ωB97M-V/SMD//B3LYP-D4 gives the aqueous oxidation of the Si-Si bond of SiH(OSiH3)2-SiH3 (a cluster model of silicon's native oxide) by ClO⁻ (1 M etchant, +3 explicit H2O, multi-step oxidation) (remark: this method missed its lab check; only the oxidant's O transfer was searched, and its Cl transfer may be much faster) a gas-phase electronic energy component of the Gibbs free energy of activation at 25 °C of -92.9 kJ mol⁻¹, a continuum solvation correction ΔΔG_solv to the free-energy barrier at 25 °C of 53.2 kJ mol⁻¹, a zero-point energy contribution to the Gibbs free energy of activation at 25 °C of 12.1 kJ mol⁻¹, a thermal contribution to the activation enthalpy (excluding zero-point energy) at 25 °C of -3.9 kJ mol⁻¹ and a ΔG‡ − ΔH‡ at 25 °C (entropic term, −TΔS‡) of 66.7 kJ mol⁻¹.